{"formula": "bare Ta(110)", "case": "surface Ta atom (bonded to H and 10 Ta, and to C of the adsorbate; 0.1 Å above the adsorbate-free surface's top heavy atom; one of 4 alike) beside reacted Pt(MeCp)Me3 (split into C8H13Pt (on Ta) and CH3 (on Ta)), coverage 0.81 per nm²", "xc": "RPBE ΔSCF on r2SCAN+rVV10 geometries", "remark": "its lab check passed, but had no case like this; other products may be lower", "EB(Ta 4f7/2) (EF = 0, calibrated to one experimental line) [eV]": 21.95, "EB(Ta 4f7/2) − EB(substrate Ta 4f7/2) [eV]": 0.38}
{"formula": "distorted form of the adsorbate-free c-TaN(100) surface", "case": "surface Ta atom (bonded to 5 N, and to Cl of the adsorbate; 0.5 Å below the adsorbate-free surface's top heavy atom; one of 3 alike) beside reacted GaCl3 (split into Cl2Ga (on Ta) and Cl (on Ta)), areal coverage of 0.65 per square nanometer", "xc": "r2SCAN ΔSCF on r2SCAN+rVV10 geometries", "remark": "its lab check passed, but had no case like this; the thin slab distorts; the surface is metastable, as it has a lower form; the slab is probably too thin, so it may be 0.4 eV off; its calibration, in a metal, may not carry over; other products may be lower", "EB(Ta 4f7/2) (EF = 0, calibrated to one experimental line) [eV]": 24.04}